DFT results

When an isolated slab with 2 metal-atom layers built from bulk P21/c HfO₂ in the (001) orientation (bare) is calculated with r2SCAN+rVV10 (remark: not checked against measurements; it may have no barrier to the lower form; only metastable), the surface energy per unit area (mean of both faces) is 2.24 J/m^2, the energy with respect to the bulk monoclinic (P21/c) phase is 1846.7 meV per cation, the relative energy (vs. this slab's lowest-energy structure found) is 406 meV per cation and the absolute value of the vacuum-level discontinuity across the film is 0.03 eV.
When a free-standing (111) film of 5 cation layers cut from non-polar orthorhombic (Pbcn) ZrO2 (indexed on a 5.0 × 5.6 × 5.2 Å cell, with 4 H2O taken up on each face per 48 Å² cell) is calculated with PBEsol on r2SCAN+rVV10 geometries (remark: the same calculation in r2SCAN+rVV10 missed its lab check; the Pbcn crystal isn't quite a minimum), the surface energy per unit area (mean of both faces, relative to the crystal and free H2O at 0 K) is -0.38 J/m^2 and the adsorption energy per H₂O relative to the bare film (negative if favorable) is -1.219 eV.